Simulation summary

Zr₃Nb₅N₂ (P4/nmm, no. 129) / DFT-r2SCAN / mean atomic volume 16 Å^3/atom
AgZrF₆ (I4/mmm, no. 139) / DFT-r2SCAN / mean atomic volume 19 Å^3/atom